AlSiO₃ (space group P3̄1m), uniaxial strain ε = -1% along [11̄00] by HSE06 (remark: doubtful) → me* 2.42 mₑ
Lu3Si5N9O (space group Pbcm) by r2SCAN → me* 0.82 mₑ
PbZn₅S₅Se (space group P3m1) by WC → me* 0.97 mₑ
ZnGaAlS4 (space group I-4), at 0.5 GPa by LDA → me* 0.28 mₑ
C₂H₄N₂NiSe₄ (space group P2₁/c), lattice parameters set to C₂H₄N₂NiS₄ values by rVV10 (remark: doubtful) → me* 1.56 mₑ
Mg₂HfO₄ (space group C2/m) by HSE06 → me* 0.52 mₑ
Pb₃Zn₃S₄Te₂ (space group P3m1) by HSE06 → me* 0.98 mₑ
SrMgCr₂O₈ (space group I4̄m2) by SCAN+rVV10 → me* 1.53 mₑ
Ba₄Hf₃O₁₀ (space group I4/mmm) by r2SCAN → me* 0.51 mₑ
Pb₄SnS₄Te (space group I4mm), uniaxial strain ε = +1% along [100] by PBEsol → me* 0.17 mₑ
Ag2O3 (space group Fdd2), -1% biaxial strain in the (100) plane by PBEsol → me* 0.91 mₑ
Ga₅Al₃Se₇S (space group P3m1), at 1 GPa by LDA → me* 0.20 mₑ
As₂S₃ (space group P1̄) by r2SCAN+D3(BJ) (remark: doubtful) → me* 0.88 mₑ
SrHfP₂O₈ (space group P3̄m1) by BEEF-vdW → me* 0.77 mₑ
K4ThS4 (space group C2/m) by mBEEF → me* 0.84 mₑ
Li₂RaPbSe₄ (space group I4̄2m) by sX-LDA → me* 0.39 mₑ